First-principles data

| crystal | symmetry | system | method | result |
|---|---|---|---|---|
| Ga3AlP2As2 | Amm2 | Ge_As center, 1 in 8 | DFT (r2SCAN) | substitution energy 1.7 eV |
| La5P4As(100) surface | Immm | 8.5 Å film | DFT (PBEsol) | surface energy 1.2 J/m² |